DFT results

formula, symmetry, functional, volume per atom [Å^3/atom]
Ca3EuP2Br2, "Pm, no. 6", MACE-MPA-0 (machine-learned potential), 29